At the DFT (PBEsol) level, tetragonal ordered In0.2Ga0.8As in I-4 (lattice fixed to that of InGa4P5) shows a computed smallest valence-to-conduction band gap at the same k-point of 1.049 eV. In the lab, In0.2Ga0.8As (alloy, F-43m) shows a band gap of 1.13 eV (film, 300 K, direct, epitaxial single crystal on (100) GaAs, n = 1e17 to 1e18 cm-3, electroreflectance).

At the hybrid DFT (HSE06) level, orthorhombic perovskite YInO3 (+3% (001) biaxial strain, out-of-plane dimension fixed) shows a computed smallest valence-to-conduction band gap at the same k-point of 3.859 eV, an energy difference ΔE with respect to the unstrained lattice of 25.89 meV per atom and a mean biaxial stress (tension positive) of 9.986 GPa.

According to PBE0, rhombohedral Pb4CdSTe4 in R3m has a computed smallest valence-to-conduction band gap at the same k-point of 1.641 eV.

According to DFT (PBEsol), rhombohedral Pb3CdS2Se2 in R3m ([11-20] axis strained uniaxially by -1.5%) has a computed smallest valence-to-conduction band gap at the same k-point of 0.404 eV.

According to hybrid DFT (HSE06), trigonal SrPb2S3 in P-3m1 (lattice fixed to that of SrPb2Se3) has a computed smallest valence-to-conduction band gap at the same k-point of 1.949 eV.

According to hybrid DFT (HSE06), monoclinic Sr2Ta2O7 in C2/m has a computed smallest valence-to-conduction band gap at the same k-point of 6.299 eV. In the lab, Sr2Ta2O7 (Cmcm) shows a band gap of 4.5 eV.

At the DFT (PBEsol) level, BaSrAsI in R3m (+1.6% biaxial strain in the (11-20) plane) shows a computed smallest valence-to-conduction band gap at the same k-point of 1.240 eV.

At the hybrid DFT (HSE06) level, tetragonal ordered K0.5Li0.5MgBi in P4mm shows a computed smallest valence-to-conduction band gap at the same k-point of 0.979 eV.

According to RS-DDH, tetragonal K2TeO4 in I4/mmm has a computed smallest valence-to-conduction band gap at the same k-point of 5.013 eV.

According to DFT (LDA), tetragonal Al2BSb3 in I-4m2 (remark: doubtful: the gap is so narrow that the bands may be crossed or inverted) has a computed smallest valence-to-conduction band gap at the same k-point of 0.142 eV.

At the hybrid DFT (HSE06) level, trigonal SnBi4S7 in P-3m1 (+2.4% strain along [11-20], no Poisson relaxation) shows a computed smallest valence-to-conduction band gap at the same k-point of 1.170 eV.

At the PBEsol+D3 level, BeZn2SeTe2 in P3m1 shows a computed smallest valence-to-conduction band gap at the same k-point of 0.918 eV.